crystal	space group	measured	functional	remark	result
rubidium trisulfide (010) (Cmc2_1) with a sodium chloride (100) (Fm-3m) overlayer	-	-	r2SCAN+rVV10	-	work of separation 0.331 J/m²; shortest distance across 2.90 Å; interface dipole 0.809 eV
film of platinum on gallium phosphide (110)	-	Pt on GaP: Schottky barrier for electrons = 1.45 eV (300 K, n-type), Schottky barrier for holes = 0.84 eV ((110) face, laterally homogeneous, image-force corrected, I/V)	r2SCAN with HSE06 band edges	this method failed a lab check: a barrier's change between two contacts on one III–V crystal; this method failed a lab check: a barrier's change between two nitrides or other such compounds on Si or Ge	electron barrier 1.42 eV; hole barrier 0.812 eV
sodium oxide (111) (Fm-3m)/calcium magnesium nitride (10-11) (P-3m1), fit 2	-	-	r2SCAN+rVV10 with HSE06 band edges	-	valence offset (film less substrate) -1.91 eV; conduction offset (film less substrate) -1.62 eV
PdCaO3	Pnma	-	r2SCAN	-	magnetic moment 0.00 μB/atom
Be2IrNb2	Immm	-	PBEsol	-	shear modulus 102 GPa; Young's modulus 264 GPa
PtTa/a-HfSiO4	-	-	r2SCAN	a learned potential made the glass	work function of the parted electrode 4.25 eV; unrelaxed work of separation 1.56 J/m²
I4/mmm NbGa3(001) on Fm-3m MgO(100)	-	-	r2SCAN+rVV10 with HSE06 band edges	this method failed a lab check: a barrier's change between two metals on one substrate	electron barrier 3.52 eV; hole barrier 3.17 eV
Ga0.125In0.875As/AlSb0.5625As0.4375 heterojunction, pseudomorphic on In0.625Al0.375As(001)	-	-	HSE06 + spin-orbit coupling	-	electron barrier from the first layer into the second 1.09 eV; hole barrier from the first layer into the second 0.0661 eV; calculated first layer's gap 0.362 eV; calculated second layer's gap 1.52 eV